Formula, Space group, Case, Functional, Remark, Result
ordered Ga0.5Al0.5BN2, "Pm, monoclinic", (010)-plane biaxial strain: -3%, r2SCAN meta-GGA, -, energy difference ΔE with respect to the unstrained lattice 33.83 meV atom⁻¹; mean biaxial stress (tension positive) -22.13 GPa
beta-BaZrF6, -, (001)-plane biaxial strain: +3%, PET-OMat-S (machine-learned potential), -, energy difference ΔE with respect to the unstrained lattice 9.297 meV atom⁻¹; mean biaxial stress (tension positive) 3.153 GPa
ordered RbMg0.5Cd0.5F3, "Fm-3m, cubic", "+2.25% biaxial strain parallel to (001), zero out-of-plane strain", r2SCAN+SOC, -, energy difference ΔE with respect to the unstrained lattice 7.537 meV atom⁻¹; mean biaxial stress (tension positive) 3.345 GPa
Cu2ZnSnS4, I-4, +1.2% biaxial strain in the (001) plane, r2SCAN+SOC, -, energy difference ΔE with respect to the unstrained lattice 1.504 meV atom⁻¹; mean biaxial stress (tension positive) 1.004 GPa
Ag1 Nb5, "Cmmm, orthorhombic", +1.5% strain applied along the [100] axis, MACE-MPA-0 (machine-learned potential), -, energy difference ΔE with respect to the unstrained lattice 1.267 meV atom⁻¹; axial stress under uniaxial loading (tensile positive) 1.515 GPa
AgGaTe2, I-42d, "-2.25% uniaxial strain along [110], other dimensions held", GGA-PBEsol, -, energy difference ΔE with respect to the unstrained lattice 3.846 meV atom⁻¹; axial stress under uniaxial loading (tensile positive) -1.863 GPa
Bi1 Mo1 Sb1, "I4/mmm, tetragonal", (001)-plane biaxial strain: +1.5%, r2SCAN+D3(BJ), -, energy difference ΔE with respect to the unstrained lattice 3.844 meV atom⁻¹; mean biaxial stress (tension positive) 1.749 GPa
W2SO5, P4mm, "+1.5% biaxial strain in the (110) plane, other dimensions held", GGA-PBEsol, doubtful: it relaxed to a cell whose proportions differ from the given one's by over 8%, energy difference ΔE with respect to the unstrained lattice 4.938 meV atom⁻¹; mean biaxial stress (tension positive) 2.864 GPa
ordered ZnS0.4Se0.4Te0.2, "R3m, rhombohedral", (10-10)-plane biaxial strain: +1.5%, GGA-PBEsol, -, energy difference ΔE with respect to the unstrained lattice 3.607 meV atom⁻¹; mean biaxial stress (tension positive) 1.721 GPa
ordered Cd0.2Mg0.8O, "I-4m2, tetragonal", +4.5% [001]/[100] shear strain, PET-OMAD-S+D3(BJ) (machine-learned potential), -, energy difference ΔE with respect to the unstrained lattice 4.324 meV atom⁻¹; σ_shear 2.466 GPa
ordered Mg0.2Cd0.8S0.4Se0.6, "Imm2, orthorhombic", "+3% biaxial strain parallel to (001), zero out-of-plane strain", PET-OMat-S (machine-learned potential), -, energy difference ΔE with respect to the unstrained lattice 15.00 meV atom⁻¹; mean biaxial stress (tension positive) 2.715 GPa
Br6 In2 Na1 Y1, "R3, rhombohedral", +5.4% [0001]/[11-20] shear strain, r2SCAN meta-GGA, -, energy difference ΔE with respect to the unstrained lattice 2.172 meV atom⁻¹; σ_shear 0.365 GPa
Al2 As4 Sr3, "C2/c, monoclinic", (100)-plane biaxial strain: +0.75%, r2SCAN meta-GGA, -, energy difference ΔE with respect to the unstrained lattice 0.933 meV atom⁻¹; mean biaxial stress (tension positive) 0.724 GPa
BiNbO4, C2/c, -1% biaxial strain in the (001) plane, r2SCAN meta-GGA, -, energy difference ΔE with respect to the unstrained lattice 1.374 meV atom⁻¹; mean biaxial stress (tension positive) -1.710 GPa
ordered AlAs0.2Sb0.8, "R3m, rhombohedral", +1.5% [0001]/[11-20] shear strain, GGA-PBEsol, -, energy difference ΔE with respect to the unstrained lattice 0.525 meV atom⁻¹; σ_shear 0.402 GPa
ordered CaAs0.25P2.75, "P1, triclinic", (100)-plane biaxial strain: +2%, r2SCAN meta-GGA, -, energy difference ΔE with respect to the unstrained lattice 4.029 meV atom⁻¹; mean biaxial stress (tension positive) 1.365 GPa